Simulation summary

| formula | space group | system | method | remark | result |
|---|---|---|---|---|---|
| amorphous In-Zn oxide (In:Zn = 1:3) | - | Zn atom (with a share of the trapped electrons; neighbours O at 1.95, 1.97 and 2.10 Å; nearest metal Zn at 2.37 Å; 2.16 Å from the defect) at interstitial H (charge -1; as a hydroxyl; nearest metals Zn at 2.0 Å, Zn at 2.2 Å, Zn at 2.6 Å, In at 2.6 Å and Zn at 2.7 Å) | HSE06 ΔSCF on r2SCAN geometries | not checked against measurements; a learned potential made the glass; it may ionize in a larger cell; metals trap two of the electrons, and in HSE06 such forms are almost never as stable as charge +1; without the cell's charged background, about 0.2 eV higher per unit of positive charge | Zn 2p chemical shift in binding energy, referenced to the average of all Zn sites in the defect-free film -0.80 eV |
| bilayer of a-Al₂O₃ on top of a-InGaZn₄O₇ | - | Zn atom (bonded to 4 O at 1.89 to 2.07 Å and 1 Zn at 2.70 Å; 3.2 Å from the defect's centre; 4.4 Å into the amorphous InGaZn4O7 from the interface) at C on O's site with added H (charge +3; 1.8 Å into the amorphous InGaZn4O7 from the interface) in a stack | HSE06 ΔSCF | atoms' shifts narrowly missed their lab check; one small model of the interface; includes a wider rearrangement of the stack; a lower structure may be missing | Zn 2p CLS vs. mean BE inside defect-free a-InGaZn₄O₇ 0.94 eV |
| a-InGaZnO (In:Ga:Zn = 3:1:2) | - | Zn atom (neighbours O at 1.97, 1.99, 2.08 and 2.18 Å; H at 1.78 Å; nearest metal Zn at 2.82 Å; 1.78 Å from the defect) at interstitial H (charge -1; as H on metal; nearest metals Zn at 1.8 Å, In at 1.8 Å, Ga at 2.3 Å, Zn at 2.6 Å and In at 3.5 Å) | r2SCAN ΔSCF | not checked against measurements; a learned potential made the glass; usually not the lowest form at this charge; without the cell's charged background, about 0.2 eV higher per unit of positive charge | Zn 2p chemical shift in binding energy, referenced to the average of all Zn sites in the defect-free film 0.21 eV |
| a-InGaZnO (In:Ga:Zn = 1:1:4) | - | Zn atom (neighbours O at 1.91 and 1.93 Å; H at 1.64 Å; nearest metal Zn at 2.57 Å; 1.64 Å from the defect) at an O vacancy holding one H (charge -1; as H on metal; the missing O was bonded to 4 Zn; nearest metals Zn at 1.1 Å, Zn at 1.6 Å, Zn at 2.2 Å, Zn at 3.2 Å and Zn at 3.3 Å) | LAK ΔSCF on r2SCAN geometries | not checked against measurements; a learned potential made the glass; metals trap two of the electrons, and in HSE06 such forms are almost never as stable as charge +1; includes a lasting rearrangement of the glass; without the cell's charged background, about 0.2 eV higher per unit of positive charge | Zn 2p chemical shift in binding energy, referenced to the average of all Zn sites in the defect-free film 0.21 eV |
| melt-quenched amorphous InGaZnO₄ (quench rate 270 K/ps) | - | Zn atom (with a share of the trapped electrons; neighbours O at 1.98, 2.12 and 2.14 Å; nearest metal Zn at 2.57 Å; 1.67 Å from the defect) at an O vacancy (charge 0; the missing O was bonded to 1 In and 2 Zn; nearest metals Zn at 1.7 Å, Zn at 1.7 Å, In at 2.5 Å, Ga at 3.6 Å and Zn at 3.6 Å) | LAK ΔSCF on r2SCAN geometries | not checked against measurements; a learned potential made the glass | Zn 2p chemical shift in binding energy, referenced to the average of all Zn sites in the defect-free film -0.34 eV |
| a-InGaZnO (In:Ga:Zn = 1:3:6) | - | Zn atom (neighbours O at 1.82, 1.91 and 1.94 Å; nearest metal Zn at 2.87 Å; 2.49 Å from the defect) at interstitial H (charge +1; as a hydroxyl; nearest metals Zn at 2.4 Å, Zn at 2.5 Å, Zn at 2.5 Å, Zn at 2.6 Å and Ga at 2.8 Å) | LAK ΔSCF on r2SCAN geometries | not checked against measurements; a learned potential made the glass; without the cell's charged background, about 0.2 eV higher per unit of positive charge | Zn 2p chemical shift in binding energy, referenced to the average of all Zn sites in the defect-free film 1.15 eV |
| amorphous In-Ga-Zn oxide (In:Ga:Zn = 1:2:1) | - | Zn atom (neighbours O at 1.94, 2.01, 2.05 and 2.06 Å; nearest metal Zn at 2.99 Å), defect-free, quenched sample 2 | HSE06 ΔSCF on r2SCAN geometries | not checked against measurements; a learned potential made the glass | Zn 2p chemical shift in binding energy, referenced to the average of all Zn sites in the defect-free film 0.21 eV |
| bilayer of a-Al₂O₃ on top of a-In₃GaZn₂O₈ | - | Zn atom (bonded to 3 O at 1.88 to 2.21 Å and 1 N at 1.98 Å; bonded to the added N; 0.2 Å into the amorphous In3GaZn2O8 from the interface) at an O vacancy with added NH (charge 0; 1.1 Å into the amorphous In3GaZn2O8 from the interface) in a stack | HSE06 ΔSCF | atoms' shifts narrowly missed their lab check; one small model of the interface | Zn 2p CLS vs. mean BE inside defect-free a-In₃GaZn₂O₈ -0.01 eV |
| a-InGaZnO (In:Ga:Zn = 2:1:3) | - | Zn atom (neighbours O at 1.88, 1.91, 1.94 and 2.12 Å; nearest metal Ga at 2.88 Å; 2.39 Å from the defect) at interstitial H (charge +1; as a hydroxyl; nearest metals Zn at 2.4 Å, Zn at 2.4 Å, In at 2.7 Å, In at 2.8 Å and In at 2.8 Å) | LAK ΔSCF on r2SCAN geometries | not checked against measurements; a learned potential made the glass; without the cell's charged background, about 0.2 eV higher per unit of positive charge | Zn 2p chemical shift in binding energy, referenced to the average of all Zn sites in the defect-free film 0.07 eV |
| a-InGaZnO (In:Ga:Zn = 1:1:2) | - | Zn atom (neighbours O at 1.88, 1.88 and 1.97 Å; nearest metal Zn at 2.84 Å; 2.76 Å from the defect) at an O vacancy (charge +2; the missing O was bonded to 1 In and 3 Zn; nearest metals In at 2.1 Å, Zn at 2.3 Å, Zn at 2.5 Å, Zn at 2.8 Å and Ga at 3.4 Å) | LAK ΔSCF on r2SCAN geometries | not checked against measurements; a learned potential made the glass; without the cell's charged background, about 0.2 eV higher per unit of positive charge | Zn 2p chemical shift in binding energy, referenced to the average of all Zn sites in the defect-free film 0.66 eV |
| bilayer of a-HfO₂ on top of a-In₃GaZn₂O₈ | - | Zn atom (bonded to 4 O at 2.04 to 2.13 Å; 1.9 Å from the defect's centre; 1.6 Å into the amorphous In3GaZn2O8 from the interface) at an O vacancy (charge 0; 1.6 Å into the amorphous In3GaZn2O8 from the interface) in a stack | PBEsol ΔSCF on HSE06 geometries | atoms' shifts narrowly missed their lab check; one small model of the interface | Zn 2p binding energy shift with respect to the same atom without the defect 0.01 eV; initial-state term of ΔEB(Zn 2p) relative to the same atom in the defect-free model 0.70 eV; Zn 2p chemical shift due to final-state effects, relative to the same atom in the defect-free system -0.69 eV |
| amorphous Ga-Zn oxide (Ga:Zn = 1:5) | - | Zn atom (neighbours O at 1.94, 1.96 and 2.03 Å; H at 1.72 Å; nearest metal Zn at 2.67 Å; 1.72 Å from the defect) at an O vacancy holding one H (charge -1; as H on metal; the missing O was bonded to 4 Zn; nearest metals Zn at 1.4 Å, Zn at 1.6 Å, Zn at 1.8 Å, Zn at 2.2 Å and Zn at 3.6 Å) | r2SCAN ΔSCF | not checked against measurements; a learned potential made the glass; metals trap two of the electrons, and in HSE06 such forms are almost never as stable as charge +1; without the cell's charged background, about 0.2 eV higher per unit of positive charge | Zn 2p chemical shift in binding energy, referenced to the average of all Zn sites in the defect-free film 0.46 eV |
| a-InGaZnO (In:Ga:Zn = 5:1:3) | - | Zn atom (neighbours O at 1.90, 1.94, 1.99 and 2.02 Å; nearest metal Zn at 2.95 Å; 2.53 Å from the defect) at interstitial H (charge +1; as a hydroxyl; nearest metals Ga at 2.4 Å, Zn at 2.5 Å, Zn at 2.6 Å, Zn at 3.1 Å and Ga at 3.2 Å) | HSE06 ΔSCF on r2SCAN geometries | not checked against measurements; a learned potential made the glass; includes a lasting rearrangement of the glass; without the cell's charged background, about 0.2 eV higher per unit of positive charge | Zn 2p chemical shift in binding energy, referenced to the average of all Zn sites in the defect-free film 0.06 eV |
| a-InGaZnO (In:Ga:Zn = 4:2:3) | - | Zn atom (neighbours O at 1.99, 2.00, 2.04 and 2.06 Å; nearest metal Zn at 3.05 Å; 3.54 Å from the defect) at interstitial H (charge +1; as a hydroxyl; nearest metals Zn at 2.5 Å, In at 2.6 Å, Ga at 2.6 Å, In at 3.3 Å and Ga at 3.4 Å) | HSE06 ΔSCF on r2SCAN geometries | not checked against measurements; a learned potential made the glass; includes a lasting rearrangement of the glass; without the cell's charged background, about 0.2 eV higher per unit of positive charge | Zn 2p chemical shift in binding energy, referenced to the average of all Zn sites in the defect-free film 0.25 eV |
| amorphous In-Zn oxide (In:Zn = 1:1) | - | Zn atom (neighbours O at 1.92, 1.94, 2.06 and 2.24 Å; nearest metal Zn at 3.12 Å; 1.92 Å from the defect) at an O vacancy (charge +2; the missing O was bonded to 1 In and 3 Zn; nearest metals Zn at 1.9 Å, In at 2.1 Å, Zn at 2.2 Å, Zn at 3.1 Å and Zn at 3.2 Å) | r2SCAN ΔSCF | not checked against measurements; a learned potential made the glass; without the cell's charged background, about 0.2 eV higher per unit of positive charge | Zn 2p chemical shift in binding energy, referenced to the average of all Zn sites in the defect-free film 0.64 eV |
| a-InGaZnO (In:Ga:Zn = 2:1:1) | - | Zn atom (with a share of the trapped electrons; neighbours O at 1.93, 2.01 and 2.22 Å; nearest metal Ga at 2.37 Å; 4.56 Å from the defect) at an O vacancy holding one H (charge -1; as H on metal; the missing O was bonded to 3 In and 1 Ga; nearest metals In at 1.8 Å, In at 2.4 Å, Ga at 2.6 Å, In at 3.5 Å and In at 3.6 Å) | r2SCAN ΔSCF | not checked against measurements; a learned potential made the glass; it may ionize in a larger cell; metals trap two of the electrons, and in HSE06 such forms are almost never as stable as charge +1; includes a lasting rearrangement of the glass; without the cell's charged background, about 0.2 eV higher per unit of positive charge | Zn 2p chemical shift in binding energy, referenced to the average of all Zn sites in the defect-free film -0.23 eV |
| a-In-Zn-O (cation ratio In:Zn = 1:5) | - | Zn atom (neighbours O at 1.90, 1.90 and 1.92 Å; nearest metal Zn at 2.91 Å; 2.17 Å from the defect) at an O vacancy (charge +2; the missing O was bonded to 2 In and 2 Zn; nearest metals In at 1.8 Å, Zn at 2.2 Å, Zn at 2.5 Å, In at 2.9 Å and Zn at 3.2 Å) | r2SCAN ΔSCF | not checked against measurements; a learned potential made the glass; without the cell's charged background, about 0.2 eV higher per unit of positive charge | Zn 2p chemical shift in binding energy, referenced to the average of all Zn sites in the defect-free film 0.76 eV |
| a-In-Zn-O (cation ratio In:Zn = 2:1) | - | Zn atom (neighbours O at 1.92, 2.05, 2.08, 2.10 and 2.11 Å; nearest metal Zn at 2.97 Å), defect-free, quenched sample 1 | LAK ΔSCF on r2SCAN geometries | not checked against measurements; a learned potential made the glass | Zn 2p chemical shift in binding energy, referenced to the average of all Zn sites in the defect-free film -0.55 eV |
| a-InGaZnO (In:Ga:Zn = 1:3:2) | - | Zn atom (neighbours O at 1.92, 1.97 and 2.31 Å; H at 1.57 Å; nearest metal Zn at 2.93 Å; 1.57 Å from the defect) at an O vacancy holding one H (charge -1; as H on metal; the missing O was bonded to 1 In, 1 Ga and 1 Zn; nearest metals Zn at 1.8 Å, In at 2.3 Å, Ga at 2.8 Å, Zn at 3.2 Å and Ga at 3.5 Å) | HSE06 ΔSCF on r2SCAN geometries | not checked against measurements; a learned potential made the glass; metals trap two of the electrons, and in HSE06 such forms are almost never as stable as charge +1; includes a lasting rearrangement of the glass; without the cell's charged background, about 0.2 eV higher per unit of positive charge | Zn 2p chemical shift in binding energy, referenced to the average of all Zn sites in the defect-free film 0.19 eV |
| wurtzite ZnO | P63mc | Mg on Zn's site next to a vacancy of Zn, charge -2, atom: Zn with 4 O at 1.88 to 2.05 Å, 3.2 Å from the defect | HSE06 ΔSCF on r2SCAN geometries | such values missed their lab check, which had only other elements | Zn 2p binding energy shift with respect to the pristine bulk -1.03 eV |
| a-In-Zn-O (cation ratio In:Zn = 5:1) | - | Zn atom (neighbours O at 1.95, 1.98, 2.06 and 2.17 Å; nearest metal Zn at 2.72 Å; 2.54 Å from the defect) at an O vacancy (charge +2; the missing O was bonded to 3 In and 1 Zn; nearest metals Zn at 2.5 Å, In at 2.6 Å, In at 2.7 Å, In at 2.7 Å and In at 3.0 Å) | LAK ΔSCF on r2SCAN geometries | not checked against measurements; a learned potential made the glass; without the cell's charged background, about 0.2 eV higher per unit of positive charge | Zn 2p chemical shift in binding energy, referenced to the average of all Zn sites in the defect-free film 0.97 eV |
| a-InGaZnO (In:Ga:Zn = 5:1:6) | - | Zn atom (neighbours O at 1.98, 2.07, 2.08 and 2.15 Å; H at 1.75 Å; nearest metal In at 2.97 Å; 1.75 Å from the defect) at an O vacancy holding two H (charge 0; as two H on metals; the missing O was bonded to 2 In and 1 Ga; nearest metals Ga at 1.8 Å, In at 2.1 Å, Zn at 3.0 Å, In at 3.2 Å and Zn at 3.4 Å) | LAK ΔSCF on r2SCAN geometries | not checked against measurements; a learned potential made the glass; includes a lasting rearrangement of the glass | Zn 2p chemical shift in binding energy, referenced to the average of all Zn sites in the defect-free film -0.06 eV |
| amorphous SiO₂ on an amorphous InGaZnO₄ substrate (structural model 2) | - | Zn atom (bonded to 1 N at 1.93 Å and 3 O at 1.99 to 2.18 Å; bonded to the added N; 2.1 Å into the amorphous InGaZnO4 from the interface) at N on O's site with added H (charge 0; 0.6 Å into the amorphous InGaZnO4 from the interface) in a stack | r2SCAN ΔSCF on HSE06 geometries | atoms' shifts narrowly missed their lab check; one small model of the interface | Zn 2p binding energy shift with respect to the same atom without the defect 0.01 eV |
| a-Ga-Zn-O (cation ratio Ga:Zn = 5:1) | - | Zn atom (neighbours O at 1.91, 1.94, 1.98 and 2.04 Å; nearest metal Ga at 3.11 Å), defect-free, quenched sample 1 | HSE06 ΔSCF on r2SCAN geometries | not checked against measurements; a learned potential made the glass | Zn 2p chemical shift in binding energy, referenced to the average of all Zn sites in the defect-free film -0.24 eV |
| a-InGaZnO (In:Ga:Zn = 3:1:1) | - | Zn atom (neighbours O at 1.91, 1.94 and 2.01 Å; H at 1.70 Å; nearest metal Zn at 2.97 Å; 1.7 Å from the defect) at interstitial H (charge -1; as H on metal; nearest metals Zn at 1.7 Å, In at 1.9 Å, Zn at 2.3 Å, In at 2.7 Å and In at 3.3 Å) | LAK ΔSCF on r2SCAN geometries | not checked against measurements; a learned potential made the glass; usually not the lowest form at this charge; includes a lasting rearrangement of the glass; without the cell's charged background, about 0.2 eV higher per unit of positive charge | Zn 2p chemical shift in binding energy, referenced to the average of all Zn sites in the defect-free film -0.06 eV |
| a-InGaZnO (In:Ga:Zn = 2:1:2) | - | Zn atom (neighbours O at 1.97, 2.01 and 2.03 Å; H at 1.61 Å; nearest metal Ga at 3.05 Å; 1.61 Å from the defect) at an O vacancy holding two H (charge +2; as one H on metal and a hydroxyl; the missing O was bonded to 2 In, 1 Ga and 1 Zn; nearest metals Zn at 1.9 Å, In at 2.2 Å, Ga at 2.4 Å, In at 2.6 Å and Zn at 3.2 Å) | r2SCAN ΔSCF | not checked against measurements; a learned potential made the glass; without the cell's charged background, about 0.2 eV higher per unit of positive charge | Zn 2p chemical shift in binding energy, referenced to the average of all Zn sites in the defect-free film 0.48 eV |
| a-In-Zn-O (cation ratio In:Zn = 1:2) | - | Zn atom (neighbours O at 1.89, 1.93 and 1.97 Å; nearest metal Zn at 2.81 Å; 2.72 Å from the defect) at an O vacancy (charge +2; the missing O was bonded to 1 In and 3 Zn; nearest metals Zn at 2.0 Å, Zn at 2.2 Å, In at 2.4 Å, Zn at 2.7 Å and Zn at 3.3 Å) | HSE06 ΔSCF on r2SCAN geometries | not checked against measurements; a learned potential made the glass; includes a lasting rearrangement of the glass; without the cell's charged background, about 0.2 eV higher per unit of positive charge | Zn 2p chemical shift in binding energy, referenced to the average of all Zn sites in the defect-free film 0.77 eV |
| a-Ga-Zn-O (cation ratio Ga:Zn = 1:1) | - | Zn atom (with a share of the trapped electrons; neighbours O at 1.92 and 1.93 Å; nearest metal Zn at 2.44 Å; 4.16 Å from the defect) at interstitial H (charge -1; as a hydroxyl; nearest metals Ga at 2.4 Å, Zn at 2.4 Å, Zn at 2.7 Å, Zn at 3.1 Å and Zn at 3.2 Å) | r2SCAN ΔSCF | not checked against measurements; a learned potential made the glass; metals trap two of the electrons, and in HSE06 such forms are almost never as stable as charge +1; includes a lasting rearrangement of the glass; without the cell's charged background, about 0.2 eV higher per unit of positive charge | Zn 2p chemical shift in binding energy, referenced to the average of all Zn sites in the defect-free film 0.41 eV |
| amorphous In-Ga-Zn oxide (In:Ga:Zn = 10:1:1) | - | Zn atom (neighbours O at 1.87, 1.91, 1.96 and 2.12 Å; nearest metal In at 3.01 Å; 2.76 Å from the defect) at interstitial H (charge +1; as a hydroxyl; nearest metals In at 2.5 Å, In at 2.6 Å, Zn at 2.8 Å, In at 3.1 Å and Ga at 3.3 Å) | LAK ΔSCF on r2SCAN geometries | not checked against measurements; a learned potential made the glass; without the cell's charged background, about 0.2 eV higher per unit of positive charge | Zn 2p chemical shift in binding energy, referenced to the average of all Zn sites in the defect-free film 0.37 eV |